Calculated properties

Ga2Ge2SeS in P3m1 by r²SCAN+D4 => calculated Kane energy E_P of the lowest direct interband transition 0.28 eV
Rb3MgTiBr9 in P6322 by r2SCAN => calculated Kane energy E_P of the lowest direct interband transition 0.00 eV